DFT results

We ran r2SCAN+rVV10 on the (110) facet of CuFe₂Zr₃ [P4/mmm] (8.8 Å film) and found that its surface energy is 2.1 J/m². When the (100) facet of HfPd₂Pt [I4/mmm] (4.0 Å film) is calculated with r2SCAN+D3(BJ), the surface energy is 2.4 J/m².